DFT results

[SevenNet-l3i5 (machine-learned potential)] Sr2FeO3H (Immm, no. 71): lowest optical phonon at the zone centre (negative if imaginary) = 107.5 cm⁻¹
[PBEsol+SOC] Hf3FeRh2 (P4/mmm, no. 123): density of states within about 0.2 eV of the Fermi level = 0.743 states/eV per atom, largest spin moment on one atom = 0.523 μB, largest orbital moment on one atom, in size = 0.017 μB